{"compound": "slab model of the monoclinic HfO2 (001) surface (P21/c, free-standing, 6 cation layers)", "system": "bare 2×1 supercell of 53 Å² with 2 Al substituting for Hf and 1 O vacancy, dopants in cation layer 2 from the surface", "method": "one-shot HSE06 on r2SCAN+rVV10 orbitals and geometries", "remark": "not checked against measurements; the k-mesh can miss a band edge", "vacuum level on the side nearer the dopants minus the valence band edge energy [eV]": 8.77, "electron affinity χ on the dopant side [eV]": 3.38, "calculated energy band gap (counting any surface states) [eV]": 5.39}
{"compound": "(100) slab in vacuum with 7 cation layers cleaved from bulk rock-salt MgO (space group Fm-3m)", "system": "3x3 cell, bare film, Zn-doped at 1 Mg sites, cell area 79 Å², dopants at the surface cation sites", "method": "r2SCAN+rVV10", "remark": "not checked against measurements; the k-mesh can miss a band edge", "vacuum level on the side nearer the dopants minus the valence band edge energy [eV]": 5.12, "ionization energy at the surface far from the dopants [eV]": 5.05, "electron affinity χ on the dopant side [eV]": 1.34, "EEA at the face opposite the dopant side [eV]": 1.27, "calculated energy band gap (counting any surface states) [eV]": 3.78}
{"compound": "freestanding (101)-oriented tetragonal ZrO2 (P42/nmc) thin film with a thickness of 6 cation layers", "system": "indexed on a 3.6 × 3.6 × 5.2 Å cell, clean, co-doped with 1 Nb for Zr and 1 N for O per 45 Å² cell in the outermost cation layer", "method": "one-shot HSE06 on r2SCAN+rVV10 orbitals and geometries", "remark": "not checked against measurements; the k-mesh can miss a band edge", "vacuum level on the side nearer the dopants minus the valence band edge energy [eV]": 7.46, "ionization energy at the surface far from the dopants [eV]": 7.57, "electron affinity χ on the dopant side [eV]": 2.34, "EEA at the face opposite the dopant side [eV]": 2.45, "calculated energy band gap (counting any surface states) [eV]": 5.12}
{"compound": "free-standing (111)-cut slab of CaF₂-type CeO2 (Fm-3m) containing 5 cation planes", "system": "both in-plane lattice parameters strained by +2%, bare faces", "method": "one-shot HSE06 on r2SCAN+rVV10 orbitals and geometries", "remark": "not checked against measurements; the k-mesh can miss a band edge", "ionisation energy (mean of both faces) [eV]": 6.95}